Calculated properties

We ran PBEsol on HSE06 geometries on an O vacancy (charge 0; 3.6 Å into the amorphous Al2O3 from the interface at the Ga face (0001) of GaN; nearest its centre are Al at 1.7 Å, Al at 1.7 Å and O at 2.2 Å) in a stack of Al2O3/GaN(0001) (remark: atoms' shifts narrowly missed their lab check; one small model of the interface; the glass has partly ordered) and found that its initial-state Al 2p binding energy shift due to the defect, for a single atom 2.8 Å from the defect centre is -0.04 eV, its initial-state O 1s binding energy shift due to the defect, for a single atom 2.8 Å from the defect centre is -0.08 eV, its defect-induced O 1s core-level binding energy shift (initial-state approximation, single atom at 2.9 Å from the defect centre, lower-valued of 2 groups there) is -0.25 eV, its defect-induced O 1s core-level binding energy shift (initial-state approximation, single atom at 2.9 Å from the defect centre, higher-valued of 2 groups there) is -0.14 eV, its initial-state Al 2p binding energy shift due to the defect, for a single atom 3.0 Å from the defect centre is -0.09 eV and its initial-state O 1s binding energy shift due to the defect, for a single atom 3.0 Å from the defect centre is 0.14 eV. When an O vacancy (2.0 Å into the amorphous Al2O3 from the electrode's outer plane; nearest its centre are Al at 1.6 Å, Ta at 2.0 Å and O at 2.6 Å) in a stack of amorphous Al2O3 sandwiched between TaN(001) electrodes with 4.8 additional O atoms/nm² is calculated with PBEsol on r2SCAN geometries (remark: atoms' shifts narrowly missed their lab check; one small model of the interface; the stack has a lower, rebuilt form; a lower structure may be missing), the initial-state Al 2p binding energy shift due to the defect, for a single atom 1.6 Å from the defect centre is 0.20 eV, the initial-state Ta 4f binding energy shift due to the defect, for a single atom 2.0 Å from the defect centre is -0.41 eV, the initial-state O 1s binding energy shift due to the defect, for a single atom 2.6 Å from the defect centre is 0.15 eV, the initial-state O 1s binding energy shift due to the defect, for a single atom 2.7 Å from the defect centre is 0.05 eV, the initial-state N 1s binding energy shift due to the defect, for a single atom 2.8 Å from the defect centre is 0.34 eV and the defect-induced N 1s core-level binding energy shift (initial-state approximation, single atom at 3.0 Å from the defect centre, lower-valued of 2 groups there) is 0.02 eV. When an O vacancy (charge +2; 3.3 Å into the amorphous Al2O3 from the interface; nearest its centre are Al at 2.2 Å, O at 2.5 Å and Al at 2.5 Å) in a stack of cation-terminated In0.5Ga0.5As(001) capped with Al2O3 is calculated with PBEsol on HSE06 geometries (remark: atoms' shifts narrowly missed their lab check; one small model of the interface; the alloy is an ordered stand-in), the initial-state Al 2p binding energy shift due to the defect, for a single atom 2.2 Å from the defect centre is 0.94 eV, the defect-induced O 1s core-level binding energy shift (initial-state approximation, single atom at 2.5 Å from the defect centre, lower-valued of 2 groups there) is 0.63 eV, the defect-induced O 1s core-level binding energy shift (initial-state approximation, single atom at 2.5 Å from the defect centre, higher-valued of 2 groups there) is 0.90 eV, the initial-state Al 2p binding energy shift due to the defect, for a single atom 2.5 Å from the defect centre is 0.84 eV, the initial-state O 1s binding energy shift due to the defect, for a single atom 2.6 Å from the defect centre is 0.96 eV and the defect-induced O 1s core-level binding energy shift (initial-state approximation, single atom at 2.7 Å from the defect centre, lower-valued of 2 groups there) is 0.88 eV. We ran PBEsol on HSE06 geometries on an O vacancy (charge 0; 0.4 Å into the amorphous Al2O3 from the interface; nearest its centre are Al at 1.6 Å, In at 2.0 Å and O at 2.2 Å) in a stack of a-Al2O3 on a-InGaZnO4 (remark: atoms' shifts narrowly missed their lab check; one small model of the interface; includes a wider rearrangement of the stack) and found that its initial-state Al 2p binding energy shift due to the defect, for a single atom 1.6 Å from the defect centre is 0.23 eV, its initial-state In 3d binding energy shift due to the defect, for a single atom 2.0 Å from the defect centre is -0.34 eV, its initial-state O 1s binding energy shift due to the defect, for a single atom 2.2 Å from the defect centre is -0.41 eV, its initial-state Al 2p binding energy shift due to the defect, for a single atom 2.3 Å from the defect centre is -0.14 eV, its initial-state In 3d binding energy shift due to the defect, for a single atom 2.4 Å from the defect centre is 0.10 eV and its initial-state O 1s binding energy shift due to the defect, for a single atom 2.5 Å from the defect centre is 0.30 eV. We ran PBEsol on r2SCAN geometries on an O vacancy (3.9 Å into the amorphous Al2O3 from the electrode's outer plane; nearest its centre are Al at 2.2 Å, Al at 2.2 Å and O at 2.3 Å) in a stack of amorphous Al2O3 sandwiched between TiN(001) electrodes with 5.2 additional O atoms/nm² (remark: atoms' shifts narrowly missed their lab check; one small model of the interface; the stack has a lower, rebuilt form) and found that its defect-induced Al 2p core-level binding energy shift (initial-state approximation, single atom at 2.2 Å from the defect centre, lower-valued of 2 groups there) is 0.05 eV, its defect-induced Al 2p core-level binding energy shift (initial-state approximation, single atom at 2.2 Å from the defect centre, higher-valued of 2 groups there) is 0.36 eV, its initial-state O 1s binding energy shift due to the defect, for a single atom 2.3 Å from the defect centre is 0.20 eV, its initial-state Al 2p binding energy shift due to the defect, for a single atom 2.4 Å from the defect centre is 0.33 eV, its initial-state O 1s binding energy shift due to the defect, for a single atom 2.4 Å from the defect centre is 0.22 eV and its defect-induced O 1s core-level binding energy shift (initial-state approximation, single atom at 2.7 Å from the defect centre, lower-valued of 2 groups there) is 0.44 eV. When an O vacancy with added F (charge +1; 0.3 Å into the amorphous Al2O3 from the interface; nearest its centre are F at 0.0 Å, Si at 1.6 Å and Al at 2.0 Å) in a stack of a-Al2O3 on a-SiO2 is calculated with PBEsol on HSE06 geometries (remark: atoms' shifts narrowly missed their lab check; one small model of the interface; includes a wider rearrangement of the stack), the defect-induced Al 2p core-level binding energy shift (initial-state approximation, single atom at 3.4 Å from the defect centre, higher-valued of 2 groups there) is 0.85 eV, the initial-state O 1s binding energy shift due to the defect, for a single atom 3.8 Å from the defect centre is 0.19 eV, the initial-state Si 2p binding energy shift due to the defect, for a single atom 3.8 Å from the defect centre is 0.75 eV and the initial-state Al 2p binding energy shift due to the defect, for a single atom 3.9 Å from the defect centre is 0.99 eV. When an O vacancy with added N (charge +1; 5.2 Å into the amorphous Al2O3 from the interface; nearest its centre are N at 0.0 Å, O at 1.5 Å and Al at 1.9 Å) in a stack of a-Al2O3 on a-In3GaZn2O8 is calculated with PBEsol on HSE06 geometries (remark: atoms' shifts narrowly missed their lab check; one small model of the interface; includes a wider rearrangement of the stack), the initial-state Al 2p binding energy shift due to the defect, for a single atom 2.7 Å from the defect centre is 0.45 eV, the initial-state O 1s binding energy shift due to the defect, for a single atom 2.8 Å from the defect centre is 0.09 eV, the initial-state O 1s binding energy shift due to the defect, for a single atom 2.9 Å from the defect centre is 0.73 eV, the defect-induced O 1s core-level binding energy shift (initial-state approximation, single atom at 3.0 Å from the defect centre, lower-valued of 2 groups there) is 0.36 eV, the defect-induced O 1s core-level binding energy shift (initial-state approximation, single atom at 3.0 Å from the defect centre, higher-valued of 2 groups there) is 0.66 eV and the initial-state O 1s binding energy shift due to the defect, for a single atom 3.1 Å from the defect centre is 0.19 eV. We ran PBEsol on HSE06 geometries on an O vacancy (charge +2; 5.2 Å into the amorphous Al2O3 from the interface; nearest its centre are O at 1.5 Å, Al at 1.9 Å and Al at 2.1 Å) in a stack of a-ZrO2 on a-Al2O3 (remark: atoms' shifts narrowly missed their lab check; one small model of the interface; includes a wider rearrangement of the stack) and found that its initial-state Al 2p binding energy shift due to the defect, for a single atom 2.7 Å from the defect centre is 1.31 eV, its initial-state O 1s binding energy shift due to the defect, for a single atom 2.7 Å from the defect centre is 1.23 eV, its initial-state O 1s binding energy shift due to the defect, for a single atom 2.8 Å from the defect centre is 0.87 eV, its initial-state O 1s binding energy shift due to the defect, for a single atom 2.9 Å from the defect centre is 1.11 eV, its initial-state Al 2p binding energy shift due to the defect, for a single atom 3.0 Å from the defect centre is 1.44 eV and its initial-state O 1s binding energy shift due to the defect, for a single atom 3.2 Å from the defect centre is 0.91 eV. We ran PBEsol on HSE06 geometries on N on O's site with added H (charge 0; 1.7 Å into the amorphous InGaZn4O7 from the interface; nearest its centre are H at 0.5 Å, N at 0.5 Å and Zn at 2.0 Å) in a stack of amorphous Al2O3 on amorphous InGaZn4O7 (remark: atoms' shifts narrowly missed their lab check; one small model of the interface; a lower structure may be missing) and found that its initial-state Al 2p binding energy shift due to the defect, for a single atom 3.0 Å from the defect centre is 0.05 eV, its initial-state O 1s binding energy shift due to the defect, for a single atom 3.0 Å from the defect centre is 0.05 eV, its initial-state O 1s binding energy shift due to the defect, for a single atom 3.1 Å from the defect centre is 0.02 eV, its mean initial-state O 1s core-electron binding energy shift (ΔCEBE) induced by the defect on 3 atoms lying 3.3 Å from its centre is -0.07 eV, its initial-state Zn 2p binding energy shift due to the defect, for a single atom 3.4 Å from the defect centre is 0.03 eV and its initial-state O 1s binding energy shift due to the defect, for a single atom 3.4 Å from the defect centre is 0.08 eV. When an O vacancy (charge +2; 4.8 Å into the amorphous Al2O3 from the interface at the Ga face (0001) of Al0.25Ga0.75N; nearest its centre are Al at 2.1 Å, O at 2.5 Å and O at 2.7 Å) in a stack of Al2O3/Al0.25Ga0.75N(0001) is calculated with PBEsol on HSE06 geometries (remark: atoms' shifts narrowly missed their lab check; one small model of the interface; the glass has partly ordered; includes a wider rearrangement of the stack), the defect-induced Al 2p core-level binding energy shift (initial-state approximation, single atom at 2.9 Å from the defect centre, higher-valued of 2 groups there) is 0.44 eV, the initial-state O 1s binding energy shift due to the defect, for a single atom 2.9 Å from the defect centre is 1.15 eV, the defect-induced O 1s core-level binding energy shift (initial-state approximation, single atom at 3.0 Å from the defect centre, lower-valued of 2 groups there) is 0.74 eV, the defect-induced O 1s core-level binding energy shift (initial-state approximation, single atom at 3.0 Å from the defect centre, higher-valued of 2 groups there) is 1.17 eV, the defect-induced O 1s core-level binding energy shift (initial-state approximation, single atom at 3.1 Å from the defect centre, lower-valued of 2 groups there) is 0.35 eV and the defect-induced O 1s core-level binding energy shift (initial-state approximation, single atom at 3.1 Å from the defect centre, higher-valued of 2 groups there) is 0.48 eV. When interstitial H (charge -1; 2.3 Å into the Al0.25Ga0.75N from the interface at the Ga face (0001) of GaN; nearest its centre are H at 0.0 Å, Ga at 1.8 Å and Ga at 1.8 Å) in a stack of Al0.25Ga0.75N grown pseudomorphically on GaN(0001) is calculated with PBEsol on HSE06 geometries (remark: atoms' shifts narrowly missed their lab check; one small model of the interface; the alloy is an ordered stand-in), the initial-state Al 2p binding energy shift due to the defect, for a single atom 3.8 Å from the defect centre is -0.48 eV. When an O vacancy (charge +2; 5.2 Å into the amorphous Al2O3 from the interface; nearest its centre are Al at 2.2 Å, Al at 2.2 Å and O at 2.3 Å) in a stack of a-Al2O3 on a-InGa3Zn2O8 is calculated with PBEsol on HSE06 geometries (remark: atoms' shifts narrowly missed their lab check; one small model of the interface), the defect-induced Al 2p core-level binding energy shift (initial-state approximation, single atom at 2.2 Å from the defect centre, lower-valued of 2 groups there) is 0.72 eV, the defect-induced Al 2p core-level binding energy shift (initial-state approximation, single atom at 2.2 Å from the defect centre, higher-valued of 2 groups there) is 0.89 eV, the initial-state O 1s binding energy shift due to the defect, for a single atom 2.3 Å from the defect centre is 0.97 eV, the initial-state Al 2p binding energy shift due to the defect, for a single atom 2.4 Å from the defect centre is 0.47 eV, the defect-induced O 1s core-level binding energy shift (initial-state approximation, single atom at 2.5 Å from the defect centre, lower-valued of 2 groups there) is 0.99 eV and the defect-induced O 1s core-level binding energy shift (initial-state approximation, single atom at 2.5 Å from the defect centre, higher-valued of 2 groups there) is 1.07 eV.